Simulation summary

PBEsol+SOC gives the (101) Al3ZnCo2 surface [P4/mmm, #123] (5.5 Å thick film) a work function of 4.19 eV.
rMS-RPBEl predicts that the (100) MoNbO4 surface [I-4m2, #119] (7.9 Å thick film) has a work function of 3.53 eV.
DFT (r2SCAN) predicts that the (10-10) In6NiMgSr2 surface [P-3m1, #164] (12.0 Å thick film) (remark: doubtful: the cells may differ in a second way, such as a distortion that only some of them made, so their differences needn't come from the stated change) has a work function of 3.15 eV.
DFT (PBEsol) predicts that a (100)-oriented slab of Ni3Fe7 (thickness ≈ 13 Å, indexed as {110} in the underlying cubic cell, Ru substituted for the outermost Fe) has a work function of 4.66 eV.
r²SCAN+SOC predicts that the (11-20) VMgN2 surface [R-3m, #166] (5.8 Å thick film) has a work function of 3.26 eV.
DFT (r2SCAN) predicts that the (100) Fe5B2 surface [Cmmm, #65] (5.8 Å thick film) has a work function of 4.20 eV.
HSE12s gives the (10-10) surface of Sn2GeSi [P-3m1] (11.0 Å film, hydrogen-capped) (remark: doubtful: this k-mesh is coarse for a metal) a work function of 4.13 eV.
vdW-DF3-opt1 gives the (001) In6NiRh5 surface [P2/m, #10] (20.5 Å thick film) a work function of 4.79 eV.